Computed values

r²SCAN+rVV10 run on CoNiGe (10-10) (P-62m), d_slab = 5.7 Å finished: electron work function = 4.72 eV